BaAu2As2 (barium gold arsenide) (C2/m, no. 12)
functional: r2SCAN meta-GGA
resistivity × MFP, worst axis: 36.1 ×10⁻¹⁶ Ω m²

BiCr2WO8 (bismuth chromium tungsten oxide) (Cmmm, no. 65)
functional: r²SCAN+U
d ln M/d ln V: 0.26
bulk modulus of elasticity: 200 GPa